DFT results

The fluorine vacancy in SrYF5 in C2/c, #15 (site 8f at 0.24 0.46 0.6) was studied in DD-RSH-CAM (remark: further charges may be stable), where its donor level (0/+) above E_v equals 10.38 eV, its donor level (0/+) below E_c equals 2.80 eV, its acceptor level (-/0) above E_v equals 11.07 eV and its acceptor level (-/0) below E_c equals 2.11 eV. Within r²SCAN+rVV10 with HSE06 band edges, the cadmium vacancy in ordered Cd0.5Zn0.5Te in P3m1, #156 is found to have an acceptor level (-/0) above E_v of 0.00 eV, an acceptor level (-/0) below E_c of 1.69 eV, a double acceptor level (2-/-) above E_v of 0.43 eV and a double acceptor level (2-/-) below E_c of 1.26 eV. Within r²SCAN, aluminum on the hafnium site in o-hafnium oxide in Pca2_1, #29 is found to have an acceptor level (-/0) above E_v of 0.35 eV. Arsenic on the silicon site next to the germanium vacancy in zinc-blende Si0.5Ge0.5 in F-43m, #216 (an ordered alloy) was studied in HSE06 (remark: As_Si–v_Ge(-2) can rearrange into a lower defect; As_Si–v_Ge(-3) can rearrange into a lower defect; at or just beyond a band edge in HSE06), where its triple acceptor level (3-/2-) above E_v equals 1.17 eV and its triple acceptor level (3-/2-) below E_c equals -0.07 eV. Within HSE06, vanadium on the tellurium site in ScVTe2O8 in P2_1/c, #14 (site 4e at 0.35 0.74 0.28) is found to have a donor level (0/+) above E_v of 1.54 eV, a donor level (0/+) below E_c of 2.46 eV, an acceptor level (-/0) above E_v of 2.89 eV and an acceptor level (-/0) below E_c of 1.11 eV. W on Nb's site in Nb2Pd3Se8 in Pbam was studied in DD-RSH-CAM (remark: further charges may be stable), where its donor level (0/+) above E_v equals 0.80 eV and its donor level (0/+) below E_c equals 0.20 eV. A hydrogen interstitial defect in strontium tellurate in Pbcn, #60 was studied in r²SCAN with HSE06 band edges, where its transition level (-/+) above E_v equals 3.22 eV and its transition level (-/+) below E_c equals 1.10 eV. S on Si's site in GeSiS4 in I-4 was studied in r²SCAN with HSE06 band edges, where its double acceptor level (2-/-) above E_v equals 2.47 eV and its double acceptor level (2-/-) below E_c equals 1.11 eV. Sulfur on the indium site in In2Se2S in I4_1md, #109 was studied in r²SCAN+rVV10 with HSE06 band edges (remark: From another starting structure this defect rearranged the whole cell, so a lower form exists, its energies are upper limits, and its levels may be wrong), where its donor level (0/+) above E_v equals 0.55 eV, its donor level (0/+) below E_c equals 1.80 eV, its acceptor level (-/0) above E_v equals 0.99 eV and its acceptor level (-/0) below E_c equals 1.36 eV. The arsenic vacancy in zinc monoarsenide in Pbca, #61 was studied in DD-RSH-CAM (remark: further charges may be stable), where its transition level (-/+) above E_v equals 0.49 eV, its transition level (-/+) below E_c equals 0.37 eV, its double acceptor level (2-/-) above E_v equals 0.55 eV, its double acceptor level (2-/-) below E_c equals 0.31 eV, its triple acceptor level (3-/2-) above E_v equals 0.58 eV and its triple acceptor level (3-/2-) below E_c equals 0.28 eV. Within HSE06, oxygen on the arsenic site in ordered AlSb0.5As0.5 in I-42d, #122 is found to have a transition level (-/+) above E_v of 0.99 eV and a transition level (-/+) below E_c of 0.84 eV. Within r²SCAN with HSE06 band edges, zinc on the silicon site in copper zinc silicon sulfide in Pmn2_1, #31 is found to have an acceptor level (-/0) above E_v of 0.18 eV, an acceptor level (-/0) below E_c of 2.49 eV, a double acceptor level (2-/-) above E_v of 0.60 eV and a double acceptor level (2-/-) below E_c of 2.07 eV. The oxygen vacancy in La2Ti3O9 in C2/m, #12 (site 2c at 0 0 0.5) was studied in HSE06 (remark: further charges may be stable; The perfect crystal gains by a distortion that a defect or a carrier set off in another calculation, so it is probably unstable at 0 K, and these numbers are for the undistorted form), where its double donor level (+/2+) above E_v equals 3.56 eV, its double donor level (+/2+) below E_c equals 0.00 eV, its donor level (0/+) above E_v equals 3.56 eV and its donor level (0/+) below E_c equals 0.00 eV. Barium on the potassium site in potassium metaphosphate in P2_1/c, #14 (site 4e at 0.31 0.74 0.9) was studied in r²SCAN with HSE06 band edges, where its transition level (-/+) above E_v equals 5.38 eV and its transition level (-/+) below E_c equals 1.66 eV. Within r²SCAN+rVV10 with HSE06 band edges, the nitrogen vacancy in Fr4ReN3 in C2/c, #15 (site 4e at 0 0.85 0.25) (remark: The perfect crystal gains by a distortion that a defect or a carrier set off in another calculation, so it is probably unstable at 0 K, and these numbers are for the undistorted form) is found to have a double donor level (+/2+) above E_v of 0.14 eV, a double donor level (+/2+) below E_c of 2.14 eV, a donor level (0/+) above E_v of 1.57 eV and a donor level (0/+) below E_c of 0.71 eV. Selenium on the arsenic site in CuGa3As2Se2 in P-4m2, #115 was studied in DD-RSH-CAM, where its donor level (0/+) above E_v equals 1.29 eV and its donor level (0/+) below E_c equals 0.00 eV. Zirconium on the yttrium site in fergusonite yttrium tantalate in C2/c, #15 was studied in HSE06, where its donor level (0/+) above E_v equals 5.03 eV, its donor level (0/+) below E_c equals 0.69 eV, its acceptor level (-/0) above E_v equals 5.34 eV and its acceptor level (-/0) below E_c equals 0.38 eV. Aluminum on the zirconium site in SrZr4(AsO4)6 in R-3, #148 (site 6c at 0 0 0.15) was studied in HSE06 (remark: further charges may be stable), where its donor level (0/+) above E_v equals 0.76 eV, its donor level (0/+) below E_c equals 5.65 eV, its acceptor level (-/0) above E_v equals 0.99 eV and its acceptor level (-/0) below E_c equals 5.42 eV. Fluorine on the selenium site in CdInPSe in R3m, #160 was studied in r²SCAN+rVV10 with HSE06 band edges (remark: further charges may be stable), where its transition level (-/+) above E_v equals 1.35 eV and its transition level (-/+) below E_c equals 0.01 eV. Magnesium on the aluminum site in AgCuAl2Te4 in I-4, #82 (site 2d at 0 0.5 0.75) was studied in r²SCAN+rVV10 with HSE06 band edges, where its acceptor level (-/0) above E_v equals 0.08 eV and its acceptor level (-/0) below E_c equals 2.04 eV. Within HSE06, fluorine on the oxygen site in Ba2CaPd3O6 in Fmmm, #69 (site 32p at 0.19 0.12 0.4) (remark: further charges may be stable) is found to have a donor level (0/+) above E_v of 1.34 eV, a donor level (0/+) below E_c of 1.72 eV, an acceptor level (-/0) above E_v of 1.94 eV and an acceptor level (-/0) below E_c of 1.12 eV. Carbon on the oxygen site in C-type scandium oxide was studied in HSE06, where its double acceptor level (2-/-) above E_v equals 3.91 eV and its double acceptor level (2-/-) below E_c equals 1.81 eV. Potassium on the indium site in indium gallium zinc oxide in R3m, #160 was studied in HSE06 (remark: further charges may be stable), where its double acceptor level (2-/-) above E_v equals 0.99 eV and its double acceptor level (2-/-) below E_c equals 2.03 eV. Interstitial As in HoAsO4 in I41/amd was studied in HSE06 (remark: 4f levels left out), where its transition level (3+/5+) above E_v equals 1.05 eV, its transition level (3+/5+) below E_c equals 5.02 eV, its transition level (+/3+) above E_v equals 2.34 eV, its transition level (+/3+) below E_c equals 3.73 eV, its donor level (0/+) above E_v equals 4.26 eV and its donor level (0/+) below E_c equals 1.82 eV. A hydrogen interstitial defect in Cu2ZnSiTeS3 in Cm, #8 was studied in HSE06, where its transition level (-/+) above E_v equals 0.63 eV and its transition level (-/+) below E_c equals 1.21 eV. The oxygen vacancy in CaGe4O9 in C2, #5 (site 4c at 0.22 0.67 0.4) was studied in HSE06 (remark: further charges may be stable), where its transition level (0/2+) above E_v equals 3.13 eV and its transition level (0/2+) below E_c equals 2.04 eV. Within HSE06, the phosphorus vacancy in AgAlP2S6 in Fdd2, #43 is found to have a donor level (0/+) above E_v of 1.31 eV, a donor level (0/+) below E_c of 1.85 eV, an acceptor level (-/0) above E_v of 1.46 eV and an acceptor level (-/0) below E_c of 1.71 eV. A hydrogen interstitial defect in ZrSnF6 in P2/c, #13 was studied in HSE06 (remark: further charges may be stable), where its transition level (-/+) above E_v equals 3.31 eV and its transition level (-/+) below E_c equals 1.72 eV. Within HSE06, yttrium on the cadmium site in CdIn4As4S in R3m, #160 is found to have a donor level (0/+) above E_v of 0.47 eV and a donor level (0/+) below E_c of 0.00 eV. Oxygen on the arsenic site in SrZn2As2 in P-3m1, #164 was studied in r²SCAN with HSE06 band edges, where its transition level (-/+) above E_v equals 0.49 eV, its transition level (-/+) below E_c equals 0.65 eV, its double acceptor level (2-/-) above E_v equals 0.98 eV and its double acceptor level (2-/-) below E_c equals 0.17 eV. Gallium on the strontium site in SrGa2Ge2O8 in P2_1/c, #14 was studied in r²SCAN with HSE06 band edges, where its donor level (0/+) above E_v equals 2.90 eV, its donor level (0/+) below E_c equals 2.24 eV, its acceptor level (-/0) above E_v equals 3.42 eV and its acceptor level (-/0) below E_c equals 1.72 eV. Potassium on the barium site in Ba3SnTeS4 in Cmcm, #63 (site 8f at 0 0.35 0.02) was studied in r²SCAN+rVV10 with HSE06 band edges (remark: further charges may be stable), where its acceptor level (-/0) above E_v equals 0.68 eV and its acceptor level (-/0) below E_c equals 2.08 eV.